Calculations on a W adatom on Ag(100) with r2SCAN+rVV10 yield a shortest distance to an Ag atom at the most stable adsorption site of 2.76 Å, a perpendicular height over the clean surface's highest atom, in the most favorable site of 1.81 Å, a Bader charge at the most stable site of 0.28 e and an adatom local spin magnetic moment, magnitude, by Hirshfeld analysis at the energetically most favorable site of 4.08 μ_B.